According to transition-state theory on ωB97M-V//r²SCAN+rVV10, the reaction O-H* + RuO4 → O-RuO3(OH)* on a-SiO2 with a surface OH coverage of 4.1 per nm² (at a gas pressure of 10 Pa, in a 1.45 nm² simulation cell) (remark: r2SCAN+rVV10 missed its lab check on sticking probabilities; its electronic state is in doubt; one patch of a glass that a learned potential made; the product can fall back, so it assumes a further step that takes 1 s; the slab has a lower form) has a lg(r_net / s⁻¹) per site, competing pathways excluded, T = 150 °C of -21.1, a lg(r_net / s⁻¹) per site, competing pathways excluded, T = 250 °C of -19.4, a lg(r_net / s⁻¹) per site, competing pathways excluded, T = 350 °C of -18.2 and a lg(r_net / s⁻¹) per site, competing pathways excluded, T = 450 °C of -17.3.